Task: estimate the r²SCAN on HSE06 geometries result for a nearest-neighbor Hf$_{Al}$–Zr$_{Al}$ pair in wurtzite AlN (No. 186) (charge -1, spin 1/2, about Cs symmetry, nucleus: Al with 4 N at 1.85 to 1.90 Å, 4.12 Å from the atom with the most spin, mean of 2 alike) (remark: the isotropic part lacks core polarization).
Answer: ²⁷Al Fermi contact coupling A$_{iso}$ -5.29 MHz and b(²⁷Al) = (A$_∥$ − A$_{iso}$)/2 1.63 MHz

Task: estimate the DD-PBE0 on HSE06 geometries result for C on Al's site next to Ge on Al's site in α-Al2O3 (R-3c) (charge +1, spin 1/2, about C3 symmetry, nucleus: Al with 6 O at 1.88 to 1.96 Å, 2.75 Å from the atom with the most spin) (remark: the isotropic part lacks core polarization).
Answer: ²⁷Al Fermi contact coupling A$_{iso}$ -7.32 MHz and b(²⁷Al) = (A$_∥$ − A$_{iso}$)/2 1.55 MHz